First-principles data

According to r²SCAN, the Σ3 (11-1)/(-1-15)[1-10] asymmetric tilt grain boundary in fcc Cu (pulled along its normal at 0 K with the lateral lattice held, 39-site bicrystal 2.5 Å across at its narrowest with boundaries 14 Å apart, 450 eV cutoff, strain counted from the clean bicrystal's length) has a most-stretched Cu–Cu bond length at 0% strain of 2.74 Å and a largest inscribed sphere radius at 0% strain, with atoms treated as points of 1.8 Å.